First-principles data

compound  system  method  remark  result
bare monoclinic HfO2(001)  ordered monolayer of the alcohol C4H10O (R-OH → RO* + H*, R = butyl, H* on a surface anion)  r²SCAN+rVV10 on rev-vdW-DF2 geometries  not checked against measurements; a small difference, which magnifies errors  reaction energy per added molecule (on going from 2.53 to 3.79 per nm², negative if favourable) -2.5 eV
clean (110) surface of tungsten  inhibitor layer of CF3C2H4SH (bound by CF3C2H4SH → C3H4SF3* + ½ H2), surface cell area 1.48 nm²  r²SCAN+rVV10  this method missed its lab check on layers' densities and losses; its electronic state is in doubt  reaction energy per added molecule (from 0 to 0.7 per nm²) -2.66 eV; reaction energy per added molecule (from 0.7 to 1.3 per nm²) -2.73 eV; reaction energy per added molecule (from 1.3 to 2 per nm²) -2.83 eV; reaction energy per added molecule (from 2 to 2.7 per nm²) -2.83 eV; reaction energy per added molecule (from 2.7 to 3.4 per nm²) -2.83 eV; reaction energy per added molecule (from 3.4 to 4 per nm²) -2.77 eV